First-principles data

Compound	Symmetry	Theory	Unscreened free-carrier plasma energy ħω_p [eV]	Lowest bare plasma energy over all polarisations [eV]	Lowest plasmon energy [eV]	Solar energy absorption of an opaque layer [%]	Visible light transmittance of a 10 nm film [%]	Spectral extent of optical hyperbolicity [eV]
Sc3AuC	P-6	r2SCAN meta-GGA	2.39	2.32	13.25	51	34	0.00